DFT results

We ran transition-state theory on optB88-vdW//r2SCAN+rVV10 on the reaction [C2F3O2]* + HfCl4 → Cl* + [C2F3O2]HfCl3 at a full inhibitor layer of CF3COOH (bound by CF3COOH + NH2* → C2O2F3* + NH3; 3.4 per nm²), less one molecule per cell, on NH2/NH-terminated amorphous Si3N4 (4.3 NH2/nm², 4.3 NH/nm²) (1.16 nm² cell, gas at 10 Pa) (remark: not checked against measurements; its edge-sharing tetrahedra may be unusually reactive; one patch of a glass that a learned potential made; the slab has a lower form; with estimated vibrations) and found that its log10(net TOF / s⁻¹) at 150 °C, without competing reactions is -11.0, its log10(net TOF / s⁻¹) at 250 °C, without competing reactions is -9.2 and its log10(net TOF / s⁻¹) at 350 °C, without competing reactions is -7.9.
We ran PBE0-D3(BJ)//ωB97X-D3(BJ) on the gas-phase dissociative electron attachment e⁻ + Mg(OH)(OiPr) → Mg(OH) + OiPr⁻ (remark: not checked against measurements) and found that its thermochemical reaction threshold ΔE(0 K) is 2.20 eV.
When an In atom (bonded to 6 O; 3.38 Å from the defect) at interstitial H (charge -1; as a hydroxyl; nearest metals In at 2.4 Å, In at 2.5 Å, In at 2.8 Å, In at 2.9 Å and In at 2.9 Å) in a-InGaZnO (In:Ga:Zn = 4:1:1) is calculated with r²SCAN (remark: such values missed their lab check, which had only other elements; a learned potential made the glass; it may ionize in a larger cell; metals trap two of the electrons, and in HSE06 such forms are almost never as stable as charge +1; includes a lasting rearrangement of the glass; the sign means little, as η is near 1), the quadrupole coupling constant C_Q of ¹¹⁵In is 149 MHz and the asymmetry parameter of the nuclear quadrupole interaction is 0.91.
We ran r2SCAN+rVV10 on a freestanding HfO2 membrane with (010) faces and 6 cation layers, derived from the polar oIII polymorph (Pca2_1) (polar axis c, with 2 HCl taken up on each face per 26 Å² cell) (remark: not checked against measurements) and found that its longitudinal surface stress along the 5.04 Å edge of the surface cell (negative if compressive) is -2.09 N/m, its in-plane surface stress normal to the 5.04 Å lattice vector (positive = tensile) is -2.37 N/m and its shear surface stress abs(f_12) (axis 1 along the 5.04 Å lattice vector) is 0.01 N/m.
When SiCl4 on clean β-Mo2N(001) (coverage 0.69 per nm², intact) is calculated with r2SCAN+rVV10 (remark: partly dissociated, with a bond stretched by over 18%; the surface is metastable, as it has a lower form; at best metastable, as a reacted form is lower in r2SCAN+rVV10), the shortest Si_ads–Mo_surf bond distance is 2.67 angstrom, the shortest Cl_ads–Mo_surf bond distance is 2.52 angstrom and the largest change in d(Si–Cl) from the free to the adsorbed molecule is 0.382 angstrom.
When MoF6/fluorinated w-ZnO(10-10) (11.9 F nm⁻²) (coverage 0.75 per nm², intact) is calculated with r2SCAN+rVV10 (remark: partly dissociated, with a bond stretched by over 18%; the surface is metastable, as it has a lower form; at best metastable, as a reacted form is lower in r2SCAN+rVV10; a bond of the surface opens), the Q_Bader(adsorbate), net is -0.85 e and the ΔE_vac on adsorption is -0.04 eV.
We ran ωB97X-D3(BJ) on gaseous IrCp(OH2)⁺ (doublet, cation of: aqua(cyclopentadienyl)iridium) and found that its ZPE correction is 2.989 eV.
When a Zr atom (in C9H17N2Zr; bonded to 2 N and 5 C, and to 2 O of the surface) of the adsorbed product of the step O-H* + ZrCp(NMe2)3 → O-Zr(C5H5)(NMe2)2* + HNMe2 on hydroxylated (0001) slab of hexagonal La2O3 (OH coverage: 10.0 nm⁻²) (coverage 0.83 per nm²) is calculated with PBEsol ΔSCF on r2SCAN+rVV10 geometries (remark: not checked against measurements; one of several forms of this termination; the surface is metastable, as it has a lower form; the product may have lower forms; a little less sure, as it converged slowly; less sure for a transition metal in a compound), the core-level Zr 3d5/2 binding-energy shift (relative to Zr bonded to 3 N and 5 C in gaseous ZrCp(NMe2)3) is -1.02 eV.